Calculated properties

interstitial H near the interface of monoclinic HfO2(001) on amorphous SiO2, 0.5 Å into the amorphous SiO2 from interface 1, bonded to 1 O at charge +1, bonded to 2 Hf at charge -1 | HSE06 (remark: one site in one model; a metastable level; the H stays a proton, with its electrons on the stack's own atoms; this method missed its lab check) | vertical 0→+1 transition level above the VBM of monoclinic HfO₂ 4.16 eV | energy gained by relaxing the defect in charge state +1 from the geometry of charge state 0 1.22 eV | ΔQ (+1/0) 3.5 amu^½ Å